Calculated properties

PBEsol (partly with r²SCAN force constants) + T-matrix and Boltzmann transport run on beta-silicon nitride, B_N center, 1 × 10²⁰ cm⁻³ uncharged defects, N sublattice (2c, on the C3 axis), B displaced from the ideal site on relaxation, orientation-averaged (remark: the same calculation in r2SCAN missed its lab check; this method makes the pure crystal's conductivity far too high) finished: κ_lat at room temperature with the defects modeled as pure mass disorder = 161 W m⁻¹ K⁻¹, κL (300 K, defect IFC perturbation only) = 107 W m⁻¹ K⁻¹
r2SCAN run on InGaZnO4 quenched into the amorphous state at 3 K ps⁻¹, In atom (neighbours O at 2.01, 2.03, 2.17 and 2.54 Å; H at 1.82 Å; nearest metal Ga at 2.97 Å; 1.62 Å from the defect) at an O vacancy holding one H (charge 0; as H on metal; the missing O was bonded to 2 In, 1 Ga and 1 Zn; nearest metals In at 1.6 Å, Ga at 2.3 Å, Zn at 2.3 Å, In at 2.4 Å and Ga at 3.4 Å) (remark: not checked against measurements; a learned potential made the glass; it may ionize in a larger cell; this method's Ga and In couplings were 30 to 70% too small in two measured radicals; the isotropic part lacks core polarization; this form is never the stable one in HSE06) finished: a_iso(¹¹⁵In) = -52.7 MHz, weakest principal hyperfine coupling to the indium-115 nucleus = -37.2 MHz, A_mid(¹¹⁵In) (hyperfine principal value of intermediate magnitude) = -60.2 MHz, A_max(¹¹⁵In) (hyperfine principal value of largest magnitude) = -60.8 MHz